compound; symmetry; case; functional; remark; result
orthorhombic Hf3 N4 Ti1; Pmmm, #47; -; DFT-PBEsol; -; formation enthalpy -1.87 eV per atom
rhombohedral Lu2S3 (lutetium sulfide); R-3, #148; -; DFT-PBEsol; -; static dielectric constant ε0 15.3
orthorhombic Ag1 Au1 Ba2 In2 Se2 Te4; Amm2, #38; -; optB88-vdW; doubtful: it includes the strain energy of another functional's geometry; formation enthalpy -0.74 eV per atom
trigonal Bi2 Hf3 P2 Ti1; P3m1, #156; -; DFT-PBEsol; without LO-TO splitting; top zone-centre optical mode 397 cm-1
tetragonal Al5 Cu4 Ir1; P4/m, #83; -; DFT-HSE06; -; formation enthalpy -0.40 eV per atom
SnCuGe; F-43m; -; DFT-PBEsol; doubtful; "electronic density of states near the Fermi level (within about 0.2 eV) 0.509 states/eV per atom; average Fermi velocity 9.791 10⁵ m/s"
chalcopyrite cadmium silicon arsenide; -; -; DFT-r2SCAN; -; volume per atom 23.9 Å³ per atom
hexagonal Cd1 Cs1 Sb1; P63/mmc, #194; -; rSCAN; -; harmonic mean of the directional hole effective masses 0.060 m_e
MgCd3Se2Te2; Cmm2; -; DFT-PBEsol; -; computed E_gap 0.81 eV
orthorhombic Pt2 Ta1; Immm, #71; -; TPSS; doubtful: it includes the strain energy of another functional's geometry; formation enthalpy -0.74 eV per atom
rhombohedral As1 Ga2 In3 Sb4; R3m, #160; uniaxial [0001] strain of -1.5%; DFT-HSE06; -; computed E_gap 0.20 eV
W3Ru; Immm; -; DFT-r2SCAN; -; volume per atom 15.4 Å³ per atom